Calculated properties

compound	symmetry	method	result
YInC3N6	Cm	PBEsol	hole mass (harmonic mean over directions) 1.628 m_e; median energy of the optical transitions 6.219 eV
Cs₄Ca₄AsPSb₂	Aem2	r2SCAN	hole mass (harmonic mean over directions) 2.723 m_e; energy relative to the I4mm order -4.831 meV/atom